Simulation summary

formula	symmetry	case	functional	cell volume per atom [Å³/atom]
La2PdTe	R-3m	-	r²SCAN+rVV10	31
Li6YLuSb4	C2/m	-	r²SCAN+D3(BJ)	20
tetragonal Fe2CrCSn	P4/mmm	+1.5% uniaxial strain along [001]	r2SCAN	13
trigonal InAl2P3	P3m1	-0.5% biaxial strain in the (0001) plane	PBEsol	22